Crystal  Symmetry  System  Method  Valence band maximum below the vacuum level [eV]
MgZnO2  P3m1  (11-20) surface, 9.8 Å film  DFT-PBE  5.47